{"formula": "Hf3As4", "sg": "I-43d, no. 220", "xc": "hybrid DFT (HSE06)", "cell volume per atom [Å³/atom]": 19.0}
{"formula": "ScAl(BO3)2", "sg": "R-3, no. 148", "case": "temperature: 300, grain: 20", "xc": "DFT (r2SCAN)", "max. principal κ_L (300 K, BTE, r2SCAN) [W/(m·K)]": 21.87, "κ_L (avg., isotopically pure, 300 K, r2SCAN-BTE) [W/(m·K)]": 21.05, "relative weight of four-phonon processes in the scattering of heat-conducting phonons at 300 K (r2SCAN Boltzmann transport) [%]": 3.0, "r2SCAN BTE mean free path Λ_50 at 50% thermal conductivity accumulation at 300 K [nm]": 42.5, "κ_lat along the a axis at 300 K from the phonon Boltzmann equation in r2SCAN [W/(m·K)]": 21.87, "lattice thermal conductivity along the b axis at 300 K (BTE, r2SCAN) [W/(m·K)]": 21.87}
{"formula": "ordered BeSn0.5Ge0.5P2", "sg": "I-4, no. 82", "case": "(116) face", "xc": "DFT (r2SCAN)", "surface formation energy [J/m^2]": 1.13}
{"formula": "Cs3AlO3", "sg": "C2/m, no. 12", "case": "(11-1) face", "xc": "DFT (r2SCAN)", "valence band maximum below the vacuum level [eV]": 2.41}
{"formula": "PtBi3", "sg": "Im-3, no. 204", "xc": "r2SCAN+rVV10", "G [GPa]": 24, "modulus of elasticity [GPa]": 65}
{"formula": "B20 OsSi", "xc": "DFT (r2SCAN)", "energy relative to the most stable decomposition products [meV atom⁻¹]": -2}
{"formula": "HgTaSeS", "sg": "Pc", "xc": "r2SCAN+rVV10", "formation enthalpy [eV atom⁻¹]": -0.80}
{"formula": "K2GeSb2", "sg": "Ibam, no. 72", "xc": "hybrid DFT (HSE06)", "calculated minimum direct energy gap [eV]": 0.87}
{"formula": "LaCuO2", "sg": "P63/mmc", "case": "temperature: 300", "xc": "Boltzmann equation in PET-MAD, on a structure that the potential relaxed and DFT didn't", "mean lattice thermal conductivity κ_L at 300 K (BTE, machine learning potential) [W/(m·K)]": 13.60, "lattice thermal conductivity along the most conductive direction at 300 K from the Boltzmann transport equation with a machine-learned potential [W/(m·K)]": 16.30, "lattice thermal conductivity along the least conductive direction at 300 K (BTE, machine-learned potential) [W/(m·K)]": 12.25, "ratio of κ_L along the most conductive direction to that along the least conductive at 300 K (Boltzmann transport, ML interatomic potential)": 1.33, "isotropic average of κ_l at 300 K in the absence of isotopic disorder (MLFF-based Boltzmann transport calculation) [W/(m·K)]": 13.67, "avg. phonon linewidth/frequency (300 K, BTE, ML potential) [%]": 2.44}
{"formula": "Ca2LaBiTe2", "sg": "P-3m1, no. 164", "xc": "r2SCAN with the gap of HSE06, with independent particles", "thin-film extinction coefficient (k) at λ = 248 nm": 1.95, "refractive index n of the film at 248 nm": 2.52}
{"formula": "Bi6TeO12", "sg": "C2/m", "xc": "DFT (r2SCAN)", "theoretical density [g/cm3]": 7.24, "energy relative to the most stable decomposition products [meV atom⁻¹]": 85, "atomisation energy per atom [eV atom⁻¹]": 3.84}
{"formula": "Lu2HfS5", "sg": "C2/m, no. 12", "case": "temperature: 300", "xc": "Boltzmann equation in PET-MAD, on a structure that the potential relaxed and DFT didn't", "relative weight of the Wigner coherence term in κ_lat at 300 K (BTE with an ML interatomic potential) [%]": 2.00, "four-phonon scattering fraction for heat-carrying phonons at 300 K (BTE, MLIP) [%]": 7.0, "phonon mean free path at 50% cumulative lattice thermal conductivity at 300 K (BTE, machine-learning potential) [nm]": 62.4, "MLIP lattice thermal conductivity in the a direction at 300 K from the phonon BTE [W/(m·K)]": 2.56, "κ_lat along the b axis at 300 K from the phonon Boltzmann equation with a machine-learned potential [W/(m·K)]": 8.77, "c-axis phonon thermal conductivity κ_ph at T = 300 K (Boltzmann transport equation, MLFF) [W/(m·K)]": 5.60}
{"formula": "SrPb4Te5", "sg": "R-3m, no. 166", "xc": "r2SCAN+rVV10", "G [GPa]": 26, "modulus of elasticity [GPa]": 65}
{"formula": "CaC2", "sg": "Pa-3, no. 205", "xc": "DFT (r2SCAN)", "calculated band gap E_g [eV]": 3.62}
{"formula": "L10 FePd", "sg": "P4/mmm", "case": "(110) surface", "xc": "DFT (r2SCAN)", "surface formation energy [J/m^2]": 1.95}
{"formula": "SnS", "sg": "Ama2, no. 40", "case": "temperature: 300", "lab value": "SnS (Pnma): thermal conductivity = 3.03 W/(m K) (single crystal, 298 K, lattice part, before Se alloying)", "xc": "Boltzmann equation in PET-MAD, on a structure that the potential relaxed and DFT didn't", "mean lattice thermal conductivity κ_L at 300 K (BTE, machine learning potential) [W/(m·K)]": 2.05, "lattice thermal conductivity along the most conductive direction at 300 K from the Boltzmann transport equation with a machine-learned potential [W/(m·K)]": 3.23, "lattice thermal conductivity along the least conductive direction at 300 K (BTE, machine-learned potential) [W/(m·K)]": 0.67, "ratio of κ_L along the most conductive direction to that along the least conductive at 300 K (Boltzmann transport, ML interatomic potential)": 4.81, "isotropic average of κ_l at 300 K in the absence of isotopic disorder (MLFF-based Boltzmann transport calculation) [W/(m·K)]": 2.07, "avg. phonon linewidth/frequency (300 K, BTE, ML potential) [%]": 4.50}
{"formula": "MgCoGe", "sg": "P4/nmm, no. 129", "xc": "DFT-PBEsol", "K_0 [GPa]": 101}
{"formula": "KBaBi", "sg": "Pnma, no. 62", "xc": "optB88-vdW", "theoretical density [g/cm3]": 5.06, "energy relative to the most stable decomposition products [meV atom⁻¹]": 42}
{"formula": "Sc3B3N", "sg": "P-3m1, no. 164", "xc": "DFT-PBEsol", "phonon-limited electrical resistivity at 300 K in the lowest-resistivity direction [μΩ·cm]": 11.19, "ratio of the largest to the smallest principal resistivity": 9.42, "phonon-limited electrical resistivity at 77 K from the Ziman formula [μΩ·cm]": 0.47, "temperature coefficient of the phonon-limited resistivity at 300 K [% per K]": 0.530, "Drude scattering time τ at 300 K [fs]": 24.0, "unscreened plasma energy ħω_p calculated with the PBEsol functional [eV]": 3.58}
{"formula": "CaMgMn2O4", "sg": "R-3m, no. 166", "xc": "DFT (r2SCAN)", "remark": "without LO-TO splitting", "highest phonon wavenumber at q = 0 (without LO–TO splitting) [cm^-1]": 594}
{"formula": "LiB3O5", "sg": "P2_1, no. 4", "case": "temperature: 300, mass of: Li, mass: 2.0", "xc": "Boltzmann equation in r2SCAN, with Li's mass set to 2", "Tr(κ_ph)/3 at T = 300 K from the phonon Boltzmann equation at the r2SCAN level, with one atomic species assigned a different mass [W/(m·K)]": 7.27, "largest principal value of the r2SCAN BTE lattice thermal conductivity tensor at 300 K with the mass of one element artificially altered [W/(m·K)]": 9.36, "lattice thermal conductivity along the least conductive direction at 300 K (BTE, r2SCAN, one element's atomic mass modified) [W/(m·K)]": 4.19, "lattice thermal conductivity anisotropy κ_max/κ_min at 300 K with one element's mass changed (BTE, r2SCAN)": 2.23, "direction-averaged κ_L at 300 K without isotope scattering (r2SCAN phonon BTE, modified atomic mass for one element) [W/(m·K)]": 7.30, "mean relative phonon linewidth at 300 K (BTE, r2SCAN, one element's mass changed) [%]": 5.10}
{"formula": "CoNi2Be3", "sg": "P-3m1", "xc": "DFT (r2SCAN)", "formation enthalpy [eV atom⁻¹]": -0.41}
{"formula": "MgCN2", "sg": "R-3m, no. 166", "lab value": "formation enthalpy = -60.3 kcal/mol (298 K)", "xc": "hybrid DFT (HSE06)", "formation enthalpy [eV atom⁻¹]": -0.63}
{"formula": "inverse spinel NiMn2O4", "sg": "P4_122, no. 91", "case": "gap: HSE06, wavelength: 589, thickness: 500", "xc": "r2SCAN+U", "calculated E_P at the smallest direct gap [eV]": 0.00}